Simulation summary

Within N12, the (001) surface of Cu8Ni [I4/mmm] (slab thickness = 7.1 Å) (remark: doubtful: it includes the strain energy of another functional's geometry) is found to have a surface energy per unit area of 1.66 J/m2.